PET-OMat-S (machine-learned potential) predicts that the (111) surface plane of In3Sn (space group Pm-3m) (13.6-Å-thick slab) has a surface energy per unit area of 0.3 J/m². r2SCAN meta-GGA gives Cs2AgCoI5Cl (space group Cm) a ΔHf of -1.0 eV/atom.